Simulation summary

hydroxylated m-HfO$_{2}$($\bar{1}$11) with terminal and bridging OH coverages of 2.3 and 2.3 nm⁻², F atom (bonded to Si, and to Hf of the surface) of intact adsorbed SiMe3F, at a coverage of 0.76/nm²
functional: r²SCAN ΔSCF on r²SCAN+rVV10 geometries
remark: its lab check passed, but had no case like this; at best metastable, as a reacted form is lower
core-level F 1s binding energy (from the vacuum level of the adsorbate-free surface, calibrated to one measured line): 692.24 eV

surface-hydroxylated m-ZrO$_{2}$($\bar{1}$11) (4.5 OH_br/nm²), F atom (bonded to Si, and to Zr of the surface; one of 2 alike) of intact adsorbed SiF4, at a coverage of 0.75/nm²
functional: PBEsol ΔSCF on r²SCAN+rVV10 geometries
remark: its lab check passed, but had no case like this; a bond of the surface opens
core-level F 1s binding energy (from the vacuum level of the adsorbate-free surface, calibrated to one measured line): 690.13 eV